[PET-OMAD-S (machine-learned potential)] ordered Sn₀.₅Ge₀.₅ (Imm2, #44), under biaxial strain of -1% in the (010) plane: total energy per atom referenced to zero strain = 1.590 meV per atom, average in-plane stress (tensile positive) = -0.886 GPa
[DFT (PBE)] K₂Hg₃Ge₂S₈ (C2, #5), under +1.12% shear between [001] and [010]: total energy per atom referenced to zero strain = 0.080 meV per atom, τ = 0.093 GPa
[SevenNet-0 (machine-learned potential)] CuAlO₂ (copper aluminum oxide) (I-42d, #122), under biaxial strain of +1.6% in the (001) plane: total energy per atom referenced to zero strain = 2.560 meV per atom, average in-plane stress (tensile positive) = 2.222 GPa
[DFT (PBE)] MoCr₂Si₆ (C222, #21), under biaxial strain of +0.5% in the (001) plane: total energy per atom referenced to zero strain = 0.736 meV per atom, average in-plane stress (tensile positive) = 1.984 GPa